Calculated properties

RPA@PBEsol//r2SCAN+rVV10 run on α-cristobalite SiO2(101) (4.9 single silanols per nm²) with adsorbed HfCl4, non-dissociative adsorption, θ = 0.61 nm⁻² (remark: not checked against measurements) finished: energy of adsorption, negative when adsorption is favorable = -0.96 eV